DFT results

crystal	method	remark	result
Sb₂Te₂Se(0001)/InP(111)B interface	r2SCAN+rVV10	-	work of separation 0.414 J/m²; shortest interatomic distance across the interface 3.19 Å; interface dipole -0.461 eV
Fd-3m Si(100) on R-3 CaPtF6(11-20)	r2SCAN+rVV10 with HSE06 band edges	-	VBM of the film relative to the substrate 3.47 eV; CBM of the film relative to the substrate -0.0605 eV
TiO₂(112) (I4₁/amd)/RuS₂(100) stack	r2SCAN+rVV10 with HSE06 band edges	-	VBM of the film relative to the substrate -2.23 eV; CBM of the film relative to the substrate -0.390 eV
PdTe₂/single-layer arsenene contact	r2SCAN+rVV10	-	unrelaxed separation energy per unit area 0.251 J/m²; vertical distance between the monolayer and the surface 3.42 Å; WF of the contact 4.81 eV; sheet-induced vacuum level shift -0.233 eV
tetragonal MoO₂(100)/NdScO₃(001) interface	r2SCAN+rVV10	this method failed a lab check: work of separation	work of separation 1.28 J/m²
GaAs(111)B/BaAgP(0001) interface	r2SCAN+rVV10	-	work of separation 1.41 J/m²; shortest interatomic distance across the interface 2.34 Å; interface dipole 3.04 eV
Fm-3m TiN(100) on F-43m InP(100)	r2SCAN+rVV10 with HSE06 band edges	this method failed a lab check: a barrier's change between two metals on one substrate	n-SBH 0.149 eV; p-SBH 1.23 eV
Pm-3n Nb3Pt(100) on Pm-3m FeNi3(100)	r2SCAN+rVV10	-	work of separation 5.03 J/m²; shortest interatomic distance across the interface 2.47 Å; Φ(film) − Φ(substrate) -0.271 eV